DFT results

ScNiC2 in Amm2
functional: TM
density of electronic states g(E) within roughly 0.2 eV on either side of the Fermi level: 0.360 states/eV per atom
average vF: 3.064 10⁵ m/s

AlNbTi in Imm2
functional: HISS
density of electronic states g(E) within roughly 0.2 eV on either side of the Fermi level: 0.612 states/eV per atom
average vF: 4.015 10⁵ m/s

ReNaCl₆ in R3̄
functional: r2SCAN+D3(BJ)-ATM
density of electronic states g(E) within roughly 0.2 eV on either side of the Fermi level: 0.485 states/eV per atom
spin polarization near the Fermi level: 100 %
largest local spin magnetic moment μ_spin: 1.409 Bohr magnetons

PbSn₃Rh₂ in Fmm2, P = 12 GPa
functional: r2SCAN-L
density of electronic states g(E) within roughly 0.2 eV on either side of the Fermi level: 0.378 states/eV per atom

Al₂Ca₆C in C2/m, at the lattice parameters of Ca₆Al₂O
functional: r2SCAN-L
density of electronic states g(E) within roughly 0.2 eV on either side of the Fermi level: 1.114 states/eV per atom

GaAs in P6₃/mmc
functional: N12
density of electronic states g(E) within roughly 0.2 eV on either side of the Fermi level: 0.406 states/eV per atom
average vF: 8.437 10⁵ m/s
ΔE relative to the ZB phase: 321.5 meV per atom

AuNb₂C in R3̄m, (101̄0) in-plane biaxial strain of +1.5%
functional: AM05
density of electronic states g(E) within roughly 0.2 eV on either side of the Fermi level: 0.503 states/eV per atom
average vF: 4.670 10⁵ m/s

Zr2PtAu in P4/mmm
functional: PBEsol+SOC
density of electronic states g(E) within roughly 0.2 eV on either side of the Fermi level: 1.008 states/eV per atom
average vF: 4.924 10⁵ m/s

TiNbC2 in R3m
functional: r2SCAN+rVV10
density of electronic states g(E) within roughly 0.2 eV on either side of the Fermi level: 0.462 states/eV per atom
average vF: 3.326 10⁵ m/s

BaAu2Si2 in I4/mmm
functional: hybrid DFT (HSE06)
density of electronic states g(E) within roughly 0.2 eV on either side of the Fermi level: 0.312 states/eV per atom
GH: 43.20 GPa
isotropic Young's modulus in the Voigt–Reuss–Hill (VRH) scheme: 111.1 GPa
elastic tensor component C11: 126.0 GPa
elastic tensor component C12: 59.89 GPa
elastic tensor component C13: 64.77 GPa

Sc2AsS in P63/mmc
functional: MN15-L
density of electronic states g(E) within roughly 0.2 eV on either side of the Fermi level: 0.424 states/eV per atom

InZr₂N MAX phase, (112̄0) in-plane biaxial strain of -1%
functional: DFT (r2SCAN)
density of electronic states g(E) within roughly 0.2 eV on either side of the Fermi level: 0.399 states/eV per atom
energy difference ΔE with respect to the unstrained lattice: 3.143 meV per atom
half-trace of the in-plane stress tensor (compression negative): -2.915 GPa

ZnPd₂Mg in Cmmm
functional: TM
density of electronic states g(E) within roughly 0.2 eV on either side of the Fermi level: 0.272 states/eV per atom
average vF: 8.517 10⁵ m/s

CoZrMg in Cmcm, P = 3 GPa
functional: hybrid DFT (HSE06)
density of electronic states g(E) within roughly 0.2 eV on either side of the Fermi level: 0.456 states/eV per atom

Ga₃PtY₂ in Cm
functional: OFR2
density of electronic states g(E) within roughly 0.2 eV on either side of the Fermi level: 0.436 states/eV per atom

NbWSbP in Imm2
functional: DFT-PBEsol
density of electronic states g(E) within roughly 0.2 eV on either side of the Fermi level: 0.425 states/eV per atom
average vF: 4.675 10⁵ m/s
GH: 76.48 GPa
isotropic Young's modulus in the Voigt–Reuss–Hill (VRH) scheme: 201.1 GPa
orientationally averaged unscreened plasma frequency: 3.978 eV
ρ0λ averaged over transport directions: 16.35 10⁻¹⁶ Ω m²